Simulation summary

Within DD-r2SCAN, the V_{O} defect in monoclinic hafnia (lowest-energy configuration for each charge state) (remark: not checked against measurements) is found to have a trace of the relaxation volume tensor for q = +1, EF at the VBM of -2.0 Å^3 and a trace of the relaxation volume tensor for q = +1, EF at the CBM of -0.7 Å^3.